Calculated properties

## MnPtSe4 in No. 12
r²SCAN+rVV10 results
remark: not the ground state
lattice constant a: 12.69 Å
lattice constant b: 3.662 Å
lattice constant c: 6.301 Å
density: 7.384 g/cm³
mean distance to the nearest neighbour: 2.501 Å
β of the conventional cell: 119.6 °

## Ta5Ti3C8 in C2/m, neutral C vacancy (site 3 of 3), 32-atom cell
DFT (r2SCAN) results
density of states within about 0.4 eV of the Fermi level: 0.291 states/eV per atom

## CaPdPtGe2 in No. 119
DFT (PBEsol) results
energy of formation: -0.76 eV/atom

## Ba3Pd4Zn4 in I-43m
r²SCAN-L results
remark: doubtful: it includes the strain energy of another functional's geometry
energy of formation: -0.51 eV/atom

## Ca2MnSbO6 in No. 12, neutral H at an interstitial site (H_i), 40-atom supercell, referenced to the pure elements
r²SCAN+rVV10 results
remark: not the ground state
defect formation energy: 3.42 eV

## Y3AsS2 in No. 164
DFT (LDA) results
density of states within about 0.2 eV of the Fermi level: 0.387 states/eV per atom

## ScPd6Sn2 in No. 189, (10-10) surface plane, t_film = 12.9 Å
hybrid DFT (HSE06) results
remark: doubtful: it includes the strain energy of another functional's geometry
surface energy: 1.23 J/m2

## CaRuNiSi2 in No. 119, Na on the Ca site (Na_Ca), 1 in every 5 substituted
DFT (PBEsol) results
density of states within about 0.4 eV of the Fermi level: 0.430 states/eV per atom